DFT results

Formula; Theory; Remark; Reaction energy with each species adsorbed separately [eV]
the reaction AlH2F* → AlH2* + F* on Al-terminated Ni2Al3(10-11); r²SCAN+rVV10//rev-vdW-DF2; this method puts whole depositions too far uphill; 0.05
the reaction MoO2Br2* → MoOBr2* + O* on Mo/Si-terminated tetragonal MoSi2(110); optB88-vdW//rev-vdW-DF2; this method puts whole depositions too far uphill; -0.37
reaction CuCl* → Cu* + Cl* on Al/Cu-terminated θ-CuAl2(101); rev-vdW-DF2; this method puts whole depositions too far uphill; -0.16
bond scission in adsorbed Si2H6 to give 2 SiH3* on the Si/Ti-terminated surface of Ti5Si3(0001); r²SCAN+rVV10//rev-vdW-DF2; "not checked against measurements; run without spin, with rev-vdW-DF2's change with spin added; the program warned about an electronic state"; -1.85